First-principles data

Within DFT (PBEsol), ScRhCuSi₂ (I4̄m2, #119) is found to have a density of electronic states g(E) within roughly 0.4 eV on either side of the Fermi level of 0.574 states/eV per atom.

Within DFT (r2SCAN), a (010) slab of BeCuGaSe₃ (Cm, #8) (film thickness 5.7 Å) is found to have an electron affinity of 4.3 eV.